Simulation summary

Q: What does MACE-MPA-0 (machine-learned potential) give for Na4RuPtSb4 (C2/m) (+2.25% uniaxial strain along [010])?
A: The elastic strain energy is 1.508 meV per atom and the uniaxial stress (tension positive) is 0.791 GPa.

Q: What does AM05 give for ordered CdS0.25Se0.75 (Cm) (uniaxially strained by +3% along [010])?
A: The elastic strain energy is 3.444 meV per atom and the uniaxial stress (tension positive) is 1.348 GPa.

Task: estimate the DFT (PBE) result for In4GaAlN6 (Cm) (uniaxially strained by +1% along [001]) (remark: doubtful: it includes the strain energy of another functional's geometry).
Answer: elastic strain energy -0.829 meV per atom

Task: estimate the PET-OMat-S (machine-learned potential) result for CoAl3 (P4/mmm) (uniaxially strained by -1.2% along [100]).
Answer: elastic strain energy 1.185 meV per atom and uniaxial stress (tension positive) -2.296 GPa

Q: What does r2SCAN meta-GGA give for alpha-dilithium oxide (biaxial ε_∥ = +1.6%, (111) plane)?
A: The elastic strain energy is 2.389 meV per atom and the average of the two in-plane principal stresses (tension taken as positive) is 2.983 GPa.

Q: What does DFT (PBEsol) give for ordered Ge0.25Si0.75 (Cmcm) (uniaxially strained by +4.5% along [001], zero transverse strain)?
A: The elastic strain energy is 21.13 meV per atom and the uniaxial stress (tension positive) is 6.988 GPa.

Task: estimate the PET-MAD-S 1.6 (machine-learned potential) result for Ni2AgCuAl2 (Amm2) (biaxial ε_∥ = +2.4%, (001) plane).
Answer: elastic strain energy 12.90 meV per atom and average of the two in-plane principal stresses (tension taken as positive) 5.434 GPa

Task: estimate the DFT-LDA result for RuCu3Al8 (C222) (biaxial ε_∥ = -1%, (010) plane) (remark: doubtful).
Answer: elastic strain energy 1.791 meV per atom